DFT results

Compound  Symmetry  System  Method  Remark  Vertical emission energy if radiative (hole capture at charge -3) [eV]
monoclinic HfO2  P21/c  interstitial Ta, net spin 1 μB at charge -2 and 0 μB at charge -3  r2SCAN meta-GGA  one charge is never the lowest (negative U); one charge would lose its carrier to a band; the host also self-traps holes; such energies were too low in their lab check  4.07